DFT results

At the r2SCAN+rVV10 level, a 2-atom Ir cluster on Si(100)-(2×1):Cl with one Cl on each dimer atom (most stable isomer identified, with any surface reaction) (remark: this method missed its lab check; may include a change of the surface itself; an atom lies within the surface; it reacts with the surface, and a lower structure may well be missing) shows a ΔE per atom relative to bulk metal of 1.30 eV and an E_bind per atom, free-atom reference (positive = stable) of 6.28 eV.
According to DFT-LDA, perovskite SrTiO3 with 1 Na for Sr and 1 F for O in 4 formula units (lowest arrangement found, stress-free, space group Cm, pseudocubic axes a ≤ b ≤ c) (remark: the same calculation in r2SCAN+rVV10 missed its lab check; the cell is polar, so this may be a frozen ferroelectric's response; omits the quantum motion that keeps real SrTiO3 non-polar) has a frequency of the soft mode polarized along a of 151 1/cm, a frequency of the soft mode polarized along b of 65 1/cm, a soft phonon frequency for polarization along c of 218 1/cm, a relative contribution of the soft mode to the lattice dielectric constant along a of 0.11, a Δε_soft/ε_ion along b of 0.39 and a ratio of the soft-mode dielectric strength to the ionic permittivity along c of 0.43.
At the PBEsol ΔSCF on HSE06 geometries level, a C atom (bonded to 4 Si at 1.72 to 1.85 Å; 7.1 Å from the defect's centre; 1.8 Å into the 4H-SiC from the interface at the Si face (0001) of 4H-SiC) at interstitial H (charge -1; 5.3 Å into the amorphous SiO2 from the interface at the Si face (0001) of 4H-SiC) in a stack of 4H-SiC substrate with its polar faces covered by nitrided SiO2 (remark: atoms' shifts narrowly missed their lab check; one small model of the interface; atoms move off their sites) shows a XPS binding-energy shift of C 1s from the same atom's defect-free value of -0.23 eV, a C 1s chemical shift due to initial-state effects, relative to the same atom in the defect-free system of -0.24 eV and a final-state (screening) contribution to the C 1s binding energy shift relative to the same atom in the defect-free structure of 0.01 eV.
According to rev-vdW-DF2, cleavage of hydrogen from surface-bound CH3C(CH3)NH, with CH3C(CH3)N and H both staying adsorbed, on Al3Ta(110) terminated by aluminum (remark: this method missed its lab check; a structure isn't fully relaxed; the program warned about an electronic state) has an activation energy (Ea) relative to the adsorbed reactant state of 1.14 eV and a transition-state energy relative to the gas-phase reactant of -0.13 eV.
According to PBE0-D3(BJ)//ωB97X-D3(BJ), the gas-phase dissociative electron attachment e⁻ + ZnFI → ZnI + F⁻ (remark: not checked against measurements) has a thermodynamic threshold energy at 0 K of 1.70 eV.
At the r2SCAN meta-GGA level, the Σ13 (001) twist grain boundary in fcc Ir (remark: not checked against measurements) shows an interfacial work of separation of 4.94 J m-2.
At the PBEsol (partly with r2SCAN force constants) + T-matrix and Boltzmann transport level, Fe_Al in zinc-blende AlAs (neutral charge state, spin moment 5 μB, defect density 1×10²⁰ cm⁻³, within the RTA at 300 K) (remark: the same calculation in r2SCAN missed its lab check; leaves out scattering by the defect's spin or reorientation) shows a phonon frequency f_50 at 50% of the accumulated κph of 1.6 THz and a phonon mean free path (MFP) at which cumulative κ reaches 50% of the total of 380 nm.
At the a collision-limit estimate on ωB97M(2)//PBE0-D3(BJ) level, the gas-phase reaction ZnHBr → ZnBr + H (remark: not checked against measurements) shows a log10 of the upper-bound first-order rate constant (s⁻¹) in the high-pressure limit at 200 °C of -19.9, a log10 of the upper-bound first-order rate constant (s⁻¹) in the high-pressure limit at 300 °C of -13.6 and a log10 of the upper-bound first-order rate constant (s⁻¹) in the high-pressure limit at 400 °C of -9.1.